r²SCAN+rVV10 run on non-crystalline Al₀.₈₂Y₀.₁₈O₁.₅ (remark: a learned potential made the glass) finished: harmonic cV at 500 K = 0.849 J g⁻¹ K⁻¹, harmonic cV at 600 K = 0.891 J g⁻¹ K⁻¹
r2SCAN run on amorphous Ni64Ir18P18 (remark: a learned potential made the glass) finished: density d = 11.1 g/cm3